Calculated properties

Si: the Si(001) surface with 3 O added, structure a8d66b by PBEsol -> ΔE vs. initial structure -4.49 eV